| Formula | System | Method | Remark | Result |
|---|---|---|---|---|
| amorphous InGaZnO4 | O atom (bonded to 2 Ga and 1 Zn at 1.86 to 2.05 Å), defect-free, quenched sample 1 | r2SCAN | such values missed their lab check; a learned potential made the glass | ¹⁷O C_Q 5.28 MHz; quadrupolar asymmetry parameter ηQ 0.39 |
| non-crystalline Ga-Zn oxide of metal composition Ga:Zn = 1:5 | O atom (bonded to 4 Zn; 2.50 Å from the defect) at an O vacancy holding one H (charge -1; as H on metal; the missing O was bonded to 4 Zn; nearest metals Zn at 1.7 Å, Zn at 2.1 Å, Zn at 2.2 Å, Zn at 2.7 Å and Ga at 3.1 Å) | LAK on r2SCAN geometries | such values missed their lab check; a learned potential made the glass; it may ionize in a larger cell; metals trap two of the electrons, and in HSE06 such forms are almost never as stable as charge +1 | ¹⁷O C_Q 2.74 MHz |
| amorphous oxide with a metal composition of In:Ga:Zn = 10:1:1 | O atom (bonded to 4 In at 2.16 to 2.29 Å), defect-free, quenched sample 3 | r2SCAN | such values missed their lab check; a learned potential made the glass | ¹⁷O C_Q -2.39 MHz; quadrupolar asymmetry parameter ηQ 0.75 |
| amorphous In2O3 | O atom (neighbours In at 2.07 Å (which has 4 O), In at 2.11 Å (5 O), In at 2.16 Å (6 O); 2.58 Å from the defect) at an O vacancy (charge 0; the missing O was bonded to 3 In; nearest metals In at 1.7 Å, In at 2.1 Å, In at 2.3 Å, In at 3.3 Å and In at 4.0 Å) | r2SCAN | such values missed their lab check; a learned potential made the glass; the structure isn't a minimum in HSE06; it may ionize in a larger cell | ¹⁷O C_Q 5.85 MHz; quadrupolar asymmetry parameter ηQ 0.58 |
| amorphous oxide with a metal composition of In:Ga:Zn = 1:1:4 | O atom (bonded to 1 In, 1 Ga and 1 Zn; 3.15 Å from the defect) at interstitial H (charge -1; as a hydroxyl; nearest metals Ga at 2.4 Å, Zn at 2.5 Å, Zn at 2.6 Å, Ga at 2.8 Å and Ga at 3.0 Å) | HSE06 on r2SCAN geometries | such values missed their lab check; a learned potential made the glass; it may ionize in a larger cell; metals trap two of the electrons, and in HSE06 such forms are almost never as stable as charge +1 | ¹⁷O C_Q 5.49 MHz |
| amorphous oxide with a metal composition of In:Ga:Zn = 1:3:6 | O atom (bonded to 2 In and 2 Zn; 3.22 Å from the defect) at an O vacancy holding one H (charge -1; as H on metal; the missing O was bonded to 2 In, 1 Ga and 1 Zn; nearest metals In at 2.0 Å, Zn at 2.0 Å, Ga at 2.5 Å, In at 2.6 Å and Zn at 3.1 Å) | LAK on r2SCAN geometries | such values missed their lab check; a learned potential made the glass; the structure isn't a minimum in HSE06; metals trap two of the electrons, and in HSE06 such forms are almost never as stable as charge +1; includes a lasting rearrangement of the glass | ¹⁷O C_Q -0.67 MHz |
| amorphous oxide with a metal composition of In:Ga:Zn = 2:1:1 | O atom (bonded to 3 In and 1 Zn; 3.39 Å from the defect) at interstitial H (charge -1; as a hydroxyl; nearest metals In at 2.7 Å, In at 2.8 Å, In at 2.9 Å, Ga at 2.9 Å and Ga at 2.9 Å) | r2SCAN | such values missed their lab check; a learned potential made the glass; metals trap two of the electrons, and in HSE06 such forms are almost never as stable as charge +1; includes a lasting rearrangement of the glass | ¹⁷O C_Q 2.96 MHz; quadrupolar asymmetry parameter ηQ 0.43 |
| non-crystalline In-Ga oxide of metal composition In:Ga = 1:1 | O atom (bonded to 2 In and 2 Ga at 1.83 to 2.47 Å), defect-free, quenched sample 1 | LAK on r2SCAN geometries | such values missed their lab check; a learned potential made the glass | ¹⁷O C_Q 3.74 MHz |